Simulation summary

Formula; Space group; Case; Functional; Result
hexagonal U3O8; -; (10-10) facet, slab thickness = 5.9 Å; PBEsol; "⟨d_NN⟩ 2.012 Å; film thickness (nucleus to nucleus) 4.737 Å; minimum distance between any two atoms 1.944 Å"
Y2S2Te; Immm; -; r2SCAN; bulk modulus B_0 51 GPa